Computed values

crystal  symmetry  system  method  remark  result
FeTaB(10$\bar{1}$0) slab  P$\bar{6}$2m  5.1 Å film  HSE06 hybrid DFT  doubtful  WF 3.88 eV
Ni$_{3}$CoFe$_{4}$  I4/mmm  -  r2SCAN meta-GGA  -  total magnetic moment per cell 60.85 Bohr magnetons; largest atomic spin magnetic moment 2.981 Bohr magnetons
Sb$_{2}$AsTe$_{2}$  C2/m  -  DFT-LDA  -  calculated band gap 0.00 eV
Nb2TiMoC4  I-4m2  -  PET-MAD-S 1.6 (machine-learned potential)  -  formation energy -0.61 eV per atom
Ag3MnF7  Cm  (010) surface, 10.6 Å film  DFT (PBEsol)  -  largest atomic spin magnetic moment 2.488 Bohr magnetons
Mn6Co5Ni  Immm  (001) surface, 6.0 Å film  PBEsol+DMFT  -  largest long-lived d-shell local moment in the paramagnetic state 3.669 Bohr magnetons; largest unscreened (instantaneous) d-shell local moment 3.797 Bohr magnetons
SnAg$_{2}$S$_{2}$Se(100) slab  Cmc2$_{1}$  18.3 Å film  HSE06 hybrid DFT  -  calculated band gap 1.55 eV
ordered GeS$_{1.5}$Te$_{0.25}$Se$_{0.25}$  -  2D sheet  r2SCAN meta-GGA  -  formation energy -0.18 eV per atom
ordered Hf$_{0.5}$Zr$_{0.5}$Se$_{1.5}$Te$_{0.5}$  Pm  neutral interstitial hafnium (Hf$_\text{i}$), 24-atom cell, from the pure elements  optB88-vdW  doubtful: it includes the strain energy of another functional's geometry  ΔE$_{f}$ -0.76 eV
Co$_{3}$FeSc$_{2}$  R$\bar{3}$m  titanium dopant on a scandium site (TiSc), 1 in 8  r2SCAN meta-GGA  doubtful  substitutional energy 0.22 eV
Pt$_{3}$Sc$_{2}$Ca  P4/mmm  yttrium dopant on a calcium site (YCa), 1 in 4  HSE06 hybrid DFT  -  electronic DOS in a window of about ±0.4 eV centered on the Fermi energy 0.443 states/eV per atom
Pd$_{4}$HfMg$_{3}$(110) slab  P4/mmm  6.9 Å film  r2SCAN meta-GGA  -  calculated band gap 0.00 eV
ordered Sn$_{0.375}$Ge$_{0.625}$Se  Cm  -  r2SCAN+rVV10  -  V/N 25.0 Å³/atom
zircon-type CrPrO$_{4}$(100) slab  -  3.6 Å film  DFT (PBEsol)  -  WF 4.23 eV
MoW$_{4}$Ta  P2$_{1}$/m  -  DFT (PBEsol)  -  min. optical phonon freq. at Γ (imag. as negative) 116.0 cm⁻¹
Pb2CdSe3  P-3m1  (10-10) surface, 7.3 Å film  mBEEF  doubtful: it includes the strain energy of another functional's geometry  surface energy γ 0.28 J m-2
AgRb$_{5}$Sb$_{2}$  R$\bar{3}$m  neutral antimony vacancy (VSb), 32-atom cell  r2SCAN meta-GGA  -  average outward displacement of the defect's nearest neighbors -0.511 Å; maximum host-atom displacement 0.511 Å
Ag4TeSe3S2  Cm  -  r2SCAN meta-GGA  -  average distance from Se to its 6 nearest neighbors 2.781 Å; average distance from S to its 6 nearest neighbors 2.727 Å
Ti2VMo5  I4/mmm  -  optB88-vdW  -  electronic DOS in a window of about ±0.4 eV centered on the Fermi energy 1.033 states/eV per atom
TaTi$_{2}$C$_{2}$N(10$\bar{1}$0) slab  P$\bar{3}$m1  5.3 Å film  r2SCAN meta-GGA  -  surface energy γ 3.62 J m-2
Sn$_{3}$PdInNi$_{6}$Sb  Pmm2  -  PBEsol+DMFT  -  largest long-lived d-shell local moment in the paramagnetic state 0.094 Bohr magnetons; largest unscreened (instantaneous) d-shell local moment 0.979 Bohr magnetons; quasiparticle mass renormalisation 1.331
AlAg$_{2}$Ti(110) slab  P4/mmm  6.3 Å film  DFT (PBEsol)  doubtful  electronic DOS in a window of about ±0.2 eV centered on the Fermi energy 0.822 states/eV per atom
Zr5Sb3S  P63/mcm  -  r2SCAN meta-GGA  -  electronic DOS in a window of about ±0.4 eV centered on the Fermi energy 0.526 states/eV per atom
Ga$_{4}$CoRu$_{3}$La$_{2}$  C222  iridium dopant on a ruthenium site (IrRu) (site 2 of 3), 1 in 9  r2SCAN+SOC  doubtful: it includes the strain energy of another functional's geometry  substitutional energy -0.96 eV